First-principles data

compound, space group, case, method, remark, result
ordered Hf2.5Ti0.5Rh4In, P2/m, -, DFT-HSE06, doubtful: it includes the strain energy of another functional's geometry, E_form -1.00 eV atom⁻¹
ScSb3S6, P21/m, "Cl substituting for S (site 4 of 6), 1 in 24", optB88-vdW, doubtful: it includes the strain energy of another functional's geometry, ΔE_sub -0.17 eV
AgAlSe2, P3m1, "(11-20) surface, 3.7 Å film", SevenNet-0 (machine-learned potential), -, surface energy per unit area -0.06 J/m^2
Ni3Si, Pm-3m, "In substituting for Ni, 1 in 24", AM05, doubtful: it includes the strain energy of another functional's geometry, ΔE_sub 2.07 eV